{"formula": "clean Ru(0001) surface", "case": "reaction SiMe3(NEt2) → SiMe3* + NEt2* (SiMe3(NEt2) = (diethylamino)trimethylsilane), surface cell area 1.01 nm²", "xc": "r2SCAN+rVV10", "remark": "not checked against measurements", "reaction energy (from the separated reactants to the adsorbed products) [eV]": -2.29}